{"compound": "BaNiGe", "space_group": "Pnma", "method": "DFT (r2SCAN)", "B0 [GPa]": 46}
{"compound": "I-Cu2WS4", "space_group": "I-42m", "method": "r2SCAN+rVV10", "ΔHf [eV atom⁻¹]": -0.52}